DFT results

compound; space group; functional; RMS Fermi velocity v_F,rms [10⁵ m/s]; plasma frequency along the a axis [eV]; unscreened plasma frequency along b [eV]; plasma frequency along the c axis [eV]
cubic Ga4GeLiO8; F-43m; DFT (r2SCAN); 4.68; 2.45; 2.45; 2.45